DFT-HSE06 gives HfNbAg (I4mm) a computed band gap of 0.00 eV.
evGW0@r²SCAN predicts that In5 Li1 S4 Se4 (P4̄2m) (-1% uniaxial strain along [110]) has a computed band gap of 2.37 eV.
LDA (VWN) predicts that As1 Ba1 Ru1 (P4/nmm) has a N(E) within ~0.2 eV of E_F of 0.762 states/eV per atom.
DFT-r2SCAN predicts that Fe5 Ga2 Si1 (I4/mmm) (-1.5% biaxial strain in the (001) plane) has a computed band gap of 0.00 eV.
r²SCAN+D3(BJ) gives As2 F2 O6 Ti1 (P3̄m1) (remark: doubtful) a hole effective mass m_h* harmonically averaged over directions of 2.042 m_0.
DFT-PBEsol gives Bi2 Cd1 Sn2 (I4/mmm) a lowest zone-center optical phonon frequency (negative if imaginary) of -60.48 cm^-1.
DFT-PBEsol gives Ta3TiRh4Cu16 (P-43m) (at 4 GPa) a N(E) within ~0.4 eV of E_F of 0.473 states/eV per atom.
DFT-HSE06 predicts that ordered Cd₀.₃₇₅Hg₀.₁₂₅Zn₀.₅Se (R3m) (at 1.5 GPa) has a computed smallest direct gap of 1.174 eV.